| Formula | Symmetry | Case | Functional | Remark | Isotropic hyperfine parameter a for ²⁷Al [MHz] | ²⁷Al anisotropic hyperfine constant b (A∥ = a + 2b) [MHz] |
|---|---|---|---|---|---|---|
| α-Al2O3 | R-3c | Ca on the Al site, charge +2, spin 3/2, about C3 symmetry, nucleus: Al with 6 O at 1.80 to 2.13 Å, 2.13 Å from the atom with the most spin, mean of 3 alike | HSE06 | the ground state is unsure; the isotropic part lacks core polarization | -8.46 | 0.24 |
| AlN | - | O on the N site paired with Si on the Al site, charge +1, spin 1/2, about Cs symmetry, nucleus: Al with 4 N at 1.87 to 1.90 Å, 6.38 Å from the atom with the most spin, mean of 2 alike | r²SCAN on HSE06 geometries | this charge is never the stable one; rough, as it's sensitive to the k-mesh; the isotropic part lacks core polarization | 6.44 | -0.14 |